Calculations on orthorhombic niobium nickel silicide (NbNiSi₄) in F222 (P = 8 GPa) with DFT-PBEsol yield a density of states within about 0.2 eV of the Fermi energy of 0.680 states/eV per atom.
Calculations on orthorhombic hafnium tungsten silicide (HfWSi) in Ima2 with LAK yield a density of states within about 0.2 eV of the Fermi energy of 0.447 states/eV per atom.
Calculations on Pt in Fm-3m with DFT (LDA) yield a density of states within about 0.2 eV of the Fermi energy of 1.742 states/eV per atom, an average band velocity magnitude at E_F of 4.472 10⁵ m/s, a polarization-averaged intraband plasma energy of 9.061 eV and a mean ρ_0 × λ over crystal directions of 3.414 10⁻¹⁶ Ω m². Experiment gives it a plasma energy of 5.1 eV.
With DFT-PBE, we obtain for zincblende iron mononitride in F4̄3m (P = 6 GPa) (remark: doubtful) a density of states within about 0.2 eV of the Fermi energy of 0.650 states/eV per atom and an average band velocity magnitude at E_F of 3.651 10⁵ m/s.
Calculations on hexagonal ordered Ta₀.₅Nb₀.₅N in P6̄m2 (uniaxial [11̄00] strain of +3.6%) with DFT-PBEsol yield a density of states within about 0.2 eV of the Fermi energy of 0.078 states/eV per atom, an elastic strain energy of 22.50 meV atom⁻¹ and a uniaxial stress (tension positive) of 19.13 GPa.
Calculations on rhombohedral barium lanthanum iridium oxide (Ba₂LaIrO₆) in R3̄ with DFT-PBE yield a density of states within about 0.2 eV of the Fermi energy of 0.380 states/eV per atom, a spin polarization ratio near the Fermi energy of -90.55 % and a maximum spin magnetic moment on a single atom of 1.144 μB.
Calculations on rhombohedral In₂PCl in R3̄m with DFT-PBE yield a density of states within about 0.2 eV of the Fermi energy of 0.380 states/eV per atom and an average band velocity magnitude at E_F of 5.697 10⁵ m/s.
Calculations on rhombohedral Mn₂Co₄GeSb in R3̄m with DFT (LDA) (remark: doubtful) yield a density of states within about 0.2 eV of the Fermi energy of 0.697 states/eV per atom and a spin polarization ratio near the Fermi energy of -24.94 %.
With DFT-PBE, we obtain for hexagonal Pd₃Ni₃GeSi₂ in P6̄ ((0001) plane strained biaxially by -1%) a density of states within about 0.2 eV of the Fermi energy of 0.255 states/eV per atom.
Calculations on cubic Fe₃Al (triiron aluminide) in Fm3̄m (P = 5 GPa) with DFT-r2SCAN yield a density of states within about 0.2 eV of the Fermi energy of 0.899 states/eV per atom, an average band velocity magnitude at E_F of 3.116 10⁵ m/s, a spin polarization ratio near the Fermi energy of -59.76 % and a maximum spin magnetic moment on a single atom of 2.479 μB. Experiment gives Fe3Al (DO3, Fm-3m) at ambient pressure an ordered moment of 2.16 μB (for Fe, 298 K, Fe_II site (8 Fe neighbours), spin moment, neutron diffraction).
Calculations on Fe4CoPd5 in P4/mmm with AM05 yield a density of states within about 0.2 eV of the Fermi energy of 0.801 states/eV per atom, a spin polarization ratio near the Fermi energy of -63.42 % and a maximum spin magnetic moment on a single atom of 2.871 μB.
Calculations on tetragonal strontium ruthenium tantalum oxide (Sr₂RuTaO₆) in P4/mmm (uniaxial [110] strain of +2.25%) with DFT-PBEsol yield a density of states within about 0.2 eV of the Fermi energy of 0.271 states/eV per atom, a spin polarization ratio near the Fermi energy of -35.31 %, a maximum spin magnetic moment on a single atom of 0.602 μB, an elastic strain energy of 3.990 meV atom⁻¹ and a uniaxial stress (tension positive) of 4.690 GPa.